{"compound": "Al₆NP₄As", "space_group": "Pm", "system": "neutral Al vacancy (VAl) (site 2 of 6), 24-atom cell", "method": "r²SCAN", "average outward movement of the atoms coordinating the defect site [angstrom]": 0.062, "maximum host-atom displacement Δr_max [angstrom]": 0.653}
{"compound": "CdCN2", "space_group": "R-3m", "system": "Pt substituting for Cd, 1 in 16", "method": "HSE06", "substitutional energy [eV]": 2.93}
{"compound": "Ba₂F₂BrI", "space_group": "P4mm", "system": "neutral F self-interstitial (Fᵢ), 24-atom cell, from the pure elements", "method": "HSE06", "remark": "doubtful: it includes the strain energy of another functional's geometry", "energy of formation [eV]": -0.87}
{"compound": "ZnIn2GeN4", "space_group": "I-42m", "system": "(100) surface, 7.1 Å film", "method": "HSE06", "calculated direct band gap [eV]": 0.249}
{"compound": "BaPtGaSn₂", "space_group": "I4mm", "system": "Sb substituting for Sn (SbSn), 5% Sb", "method": "PBEsol", "electronic DOS in a window of about ±0.4 eV centered on the Fermi energy [states/eV per atom]": 0.365}
{"compound": "SrMg2PtIn", "space_group": "I4mm", "system": "Hg substituting for In, 1 in 5", "method": "r²SCAN", "a-axis length [angstrom]": 4.412, "unit cell dimension c [angstrom]": 12.63, "average distance from the dopant site to its 5 nearest neighbors [angstrom]": 2.930, "change in average atomic volume [%]": -0.623}
{"compound": "Ba3As2P", "space_group": "P-62m", "system": "neutral H interstitial, 36-atom cell, from the pure elements", "method": "r2SCAN+D3(BJ)", "energy of formation [eV]": 0.63}
{"compound": "W₂TiMoTe₈", "space_group": "P1", "system": "neutral Te antisite on the W site (TeW), 24-atom cell, from the pure elements", "method": "r2SCAN+rVV10", "energy of formation [eV]": 2.52}
{"compound": "TaSnSSe₃", "space_group": "P3m1", "system": "Cl substituting for S (ClS), 1 in 4", "method": "r2SCAN-L", "remark": "doubtful: the average over energy may be far from the value at the Fermi level itself, and can even change the other way", "electronic DOS in a window of about ±0.4 eV centered on the Fermi energy [states/eV per atom]": 0.293}
{"compound": "TaRh₃(0001) surface", "space_group": "P6₃/mmc", "system": "13.3 Å film", "method": "r²SCAN", "electronic DOS in a window of about ±0.2 eV centered on the Fermi energy [states/eV per atom]": 0.847}
{"compound": "SrAg₂GaSn", "space_group": "Imm2", "system": "neutral Sr vacancy (VSr), 25-atom cell, from the pure elements", "method": "HSE06", "remark": "doubtful: it includes the strain energy of another functional's geometry", "energy of formation [eV]": 2.88}
{"compound": "RhPdZnAl(110) surface", "space_group": "P4mm", "system": "10.7 Å film", "method": "r²SCAN", "electronic DOS in a window of about ±0.2 eV centered on the Fermi energy [states/eV per atom]": 0.316}
{"compound": "Nb₁₀Ga₃Sn₃", "space_group": "P1", "system": "neutral Nb vacancy (VNb) (site 5 of 6), 32-atom cell", "method": "HSE06", "electronic DOS in a window of about ±0.4 eV centered on the Fermi energy [states/eV per atom]": 0.453}
{"compound": "CdHgZn₆Se₈", "space_group": "Cm", "method": "Stillinger-Weber (force field)", "B_0 [GPa]": 62}
{"compound": "Y₄SiAs₂Se", "space_group": "I4̄m2", "method": "r2SCAN+D3(BJ)", "remark": "doubtful: it includes the strain energy of another functional's geometry", "heat of formation [eV per atom]": -1.71}
{"compound": "LaRhAl11", "space_group": "P-1", "system": "neutral Al vacancy (next to 8 Al and 2 Rh), 26-atom cell, from the pure elements", "method": "LAK", "remark": "doubtful: it includes the strain energy of another functional's geometry", "energy of formation [eV]": 0.47}